DFT results

| Formula | Symmetry | System | Functional | Remark | Result | experiment |
|---|---|---|---|---|---|---|
| AuBi₈Pt₃ | R3̄, rhombohedral | - | vdW-DF-C09 | doubtful: it includes the strain energy of another functional's geometry | ΔE_f -0.09 eV per atom | - |
| wurtzite MgS | P63mc | - | PET-OMat-S (machine-learned potential) | - | ΔE_f -1.43 eV per atom | MgS (Fm-3m): formation enthalpy -346 kJ/mol (298.15 K) |
| Cd₃Pt₃Sc₂Zr | Amm2, orthorhombic | - | HSE | - | calculated energy gap 0.00 eV | - |
| AlFe₆Si | P4/mmm, tetragonal | - | HSE | doubtful: it relaxed to a cell whose proportions differ from the given one's by over 8% | ΔE_f -0.18 eV per atom | - |
| alpha-titanium | P6₃/mmc, hexagonal | - | r²SCAN | - | cell length a 2.936 Å; c 4.637 Å; density ρ 4.592 g/cm^3; mean NN distance 2.872 Å | a = 2.95, c = 4.7 Å (hcp (A3)), density 4.49 g/cm³ (given as specific gravity) |
| MgPb₃S₄ | Cmmm, orthorhombic | - | GGA-PBEsol | doubtful: the gap is so narrow that the bands may be crossed or inverted | calculated lowest direct band-gap energy E_dir 0.151 eV | - |
| AuBaP | P6̄m2, hexagonal | - | HSE | - | calculated energy gap 0.00 eV | - |
| BC₃Ir₂ | Fmm2, orthorhombic | - | GGA-PBEsol | doubtful | E_Hill 505.4 GPa; polycrystalline Poisson's ratio ν (Hill average) 0.235; polycrystalline P-wave velocity 6.612 km/s | - |
| Mg₂O₇Sb₂ | C2/m, monoclinic | - | GGA-PBEsol | - | transverse acoustic velocity v_T in polycrystalline form 2.879 km/s; θ_D^el 400.6 K | - |
| Na2AlGaTe4 | Pc | - | GGA-PBEsol | - | directional harmonic mean hole mass ⟨1/m_h*⟩⁻¹ 0.407 m0 | - |
| Sb₄V₅ | I4/m, tetragonal | - | GGA-PBEsol | - | average volume per atom 17.9 Å^3/atom | - |
| AlGaIn₂N₄ | Imm2, orthorhombic | +1% isotropic strain within the (001) plane | HSE | - | calculated lowest direct band-gap energy E_dir 1.723 eV; elastic strain energy 1.512 meV atom⁻¹; mean biaxial stress (tension positive) 1.893 GPa | - |
| CrLiS₂ | C2/m, monoclinic | P = 1.5 GPa | HSEsol | - | maximum site-projected spin moment 2.960 μB | CrLiS2 (phase not stated) at ambient pressure: ordered moment 2.26 μB (for Cr, 4.2 K) |
| Co3Ni3GeSi5 | Pmm2 | - | TASK | - | near-Fermi-level density of states (DOS, window half-width ≈ 0.4 eV) 0.291 states/eV per atom; spin polarization near the Fermi level -28.76 %; maximum site-projected spin moment 0.625 μB | - |
| zinc-blende iridium mononitride | - | - | rSCAN | - | near-Fermi-level density of states (DOS, window half-width ≈ 0.2 eV) 0.598 states/eV per atom; Fermi velocity averaged over the Fermi surface 5.761 10⁵ m/s | - |
| tetragonal BaTiO3 | P4mm | +2.4% uniaxial strain along [110] | vdW-DF-C09 | - | elastic strain energy 6.225 meV atom⁻¹; uniaxial stress (tension positive) 6.542 GPa | - |
| Ge₂Hf₂Ni₄Si₂Zr | Immm, orthorhombic | - | r²SCAN | - | θ_D^el 474.0 K | - |
| AgAu₆Nb | C2/m, monoclinic | -3.6% uniaxial strain parallel to [001] | r²SCAN | - | longest Ag bond length in the first coordination shell 2.951 Å; average Poisson strain 1.616 % | - |
| Bi₂Ca₅O₂ | P4/mmm, tetragonal | +3.6% biaxial strain in (001), no Poisson relaxation | evGW0@r²SCAN | - | calculated energy gap 2.39 eV | - |
| Fe₁₁Ir₄Mn | Pm3̄m, cubic | -0.8% isotropic strain within the (001) plane | PET-OMat-S (machine-learned potential) | - | elastic strain energy 1.175 meV atom⁻¹; mean biaxial stress (tension positive) -1.833 GPa | - |
| Sr2PtO4 | Cmmm | - | r²SCAN | without LO-TO splitting | highest optical phonon frequency at Γ 529 1/cm | - |
| Ag₂Se₅Sr₂Ti | C2/m, monoclinic | - | r²SCAN | - | Ag-site bond length averaged over the 4 nearest neighbours 2.713 Å | - |
| calcium stannate | R3̄, rhombohedral | -3% isotropic strain within the (0001) plane | PBEsol+D3(BJ) | doubtful | directional harmonic mean hole mass ⟨1/m_h*⟩⁻¹ 2.396 m0 | - |
| AsNiTa₂ | P2₁/m, monoclinic | - | v2-sregTM | - | near-Fermi-level density of states (DOS, window half-width ≈ 0.2 eV) 0.506 states/eV per atom | - |